Simulation summary

At the mBEEF level, CuAlCOCl4 (P-1) (-0.5% uniaxial strain along [100]) (remark: doubtful: the cell may not be fully relaxed) shows a calculated energy gap of 4.2 eV. At the DFT-PBEsol level, BaSr2CaSe4 (P2/m) shows a speed of sound (shear waves, polycrystal) of 2.454 km/s and a Debye temperature ΘD from the average sound velocity of 260.7 K.